RhInGa2 [Cmcm]
functional: r²SCAN
field gradient Vzz (Ga): -4.79 ×10²¹ V/m²
field gradient's asymmetry (Ga): 0.65
quadrupole coupling size (Ga): 19.8 MHz
highest NQR line (Ga): 10.6 MHz

YCu2Ge [Cmcm]
functional: r²SCAN
resistivity times mean free path along worst axis: 21.3 ×10⁻¹⁶ Ω m²

VMo5 [Cmmm]
functional: r²SCAN
colour CIELAB (L*): 81
colour CIELAB (a*): -1
colour CIELAB (b*): 1
colour CIELAB (C*): 1

ScAg2In [Fm-3m]
functional: r²SCAN
states at the Fermi level: 0.38 per eV per atom

Sr2Mg4Sn3Bi [P-4m2]
functional: r²SCAN
plasma frequency: 4.18 eV
rms Fermi velocity: 14.0 ×10⁵ m/s
resistivity times mean free path: 40.7 ×10⁻¹⁶ Ω m²
lowest plasma frequency: 0.25 eV
highest plasma frequency: 5.12 eV
resistivity times mean free path along best axis: 27.2 ×10⁻¹⁶ Ω m²

Sc3Cu2Al [P4/mmm]
functional: r²SCAN
remark: metallic, and in good metals electrons carry most of the heat
bulk over shear modulus: 1.91
longitudinal sound speed: 5.84 km/s
transverse sound speed: 3.24 km/s
mean sound speed: 3.61 km/s
Debye temperature: 412 K
minimum lattice thermal conductivity: 1.0 W/(m K)

Co6Al5Si [Cmmm]
functional: r²SCAN
bulk modulus: 193 GPa

CdMo6Se8 [R-3]
functional: r²SCAN
permittivity at 633 nm (ε1): 16
permittivity at 633 nm (ε2): 12

Sr4SiP4 [P42/nmc]
functional: r²SCAN+rVV10
volume: 26.5 Å³/atom

HfTa5B4 [P4/m]
functional: r²SCAN
bulk modulus: 250 GPa

PbFe2V2O8F2 [C2/m]
functional: r²SCAN+U
electron mass (along a): 4.8 m_e
electron mass (along b): 8.4 m_e

Rh6IrPd [C2/m]
functional: r²SCAN
states at the Fermi level per eV per atom of its element (Rh 4d): 1.19
states at the Fermi level per eV per atom of its element (Ir 5d): 1.06
states at the Fermi level per eV per atom of its element (Pd 4d): 0.84

Pd9Al2Bi [P4/mmm]
functional: r²SCAN
reflectance (450 nm): 64 %
reflectance (550 nm): 64 %
reflectance (633 nm): 64 %
reflectance (650 nm): 64 %

CdAl4P4Se [R3m]
functional: r²SCAN
hole mass (in the ab plane): 0.81 m_e
hole mass (along c): 14 m_e

C16H16CoN2O4 [P-1]
functional: HSE06
calculated least direct gap: 2.93 eV

UMo13P9 [P-6m2]
functional: r²SCAN
colour CIELAB (L*): 78
colour CIELAB (a*): 2
colour CIELAB (b*): 0.00
colour CIELAB (C*): 2